DFT results

tungsten molybdenum telluride WMoTe4 (P-6m2), molybdenum-site indium, 1 in every 4 substituted by HSE06 hybrid DFT (remark: doubtful) → total spin magnetic moment of the cell 0.500 μB, max. atomic spin moment ms 0.061 μB
B2 CoFe(110) surface (Pm-3m), slab thickness = 7.9 Å by DFT (PBEsol) → surface energy σ 2.7 J/m²
HfNbN2 (P-6m2), C substituting for N, 1 in 18 by DFT (PBEsol) → average DOS within approximately ±0.4 eV of the Fermi level 0.353 states/eV per atom
MnZnOTe(11-20) surface (P3m1), slab thickness = 5.9 Å by SevenNet-l3i5 (machine-learned potential) → surface energy σ 0.1 J/m²
cuprite-structure silver oxide(111) surface, slab thickness = 8.0 Å by HSE06+D3(BJ)-ATM → theoretical Eg 1.6 eV [lab value: Ag2O (Pn-3m): band gap 1.46 eV (p-type)]
magnesium cadmium zinc telluride MgCdZnTe3 (P6_3mc), (10-10) surface plane, slab thickness = 7.7 Å by revPBE → ionization potential 5.3 eV
WMoGeSi3 (P4mm), molybdenum-site niobium, 1 in every 4 substituted by DFT-LDA → average DOS within approximately ±0.4 eV of the Fermi level 0.201 states/eV per atom
Li2TaSbO6 (R3), tantalum-site molybdenum, 1 in every 4 substituted by r2SCAN meta-GGA → energy of substitution 4.3 eV
hafnium zirconium chloride HfZrCl8 (P2) by PBE+D3(BJ) → maximum zone-centre vibrational frequency of the computational cell 393.4 cm-1, excess enthalpy over a mechanical mixture of P2/c HfCl4 and P2/c ZrCl4 -0.108 meV per atom
magnesium orthostannate(010) surface (Pbam), slab thickness = 9.8 Å by PET-OMat-S (machine-learned potential) → surface energy σ 0.9 J/m²
gallium scandium aluminum nitride Ga3Sc2AlN6 (P31m), (10-10) surface plane, slab thickness = 14.8 Å by DFT (PBE) → ionization potential 4.2 eV
TiMo3CN (Imm2), (010) surface, 4.2 Å film by MACE-MPA-0 (machine-learned potential) → surface energy σ 2.0 J/m²
strontium calcium tin germanide Sr4Ca4SnGe3 (Pm) by RPBE+D3 (remark: doubtful: it includes the strain energy of another functional's geometry) → excess enthalpy over a mechanical mixture of Pnma SrCaSn and Pnma SrCaGe 5.289 meV per atom
ilmenite-type lithium tantalate (R-3), neutral tantalum self-interstitial, 40-atom supercell by DFT (PBEsol) → max. displacement of host atoms 2.002 Å
Hf2S2SeTe (Pm) by DFT-LDA (remark: doubtful: it includes the strain energy of another functional's geometry) → E_form -1.4 eV atom⁻¹
indium gallium sulfide InGaS3 (Cm) by DFT (PBE) → shortest interatomic distance d_min 2.240 Å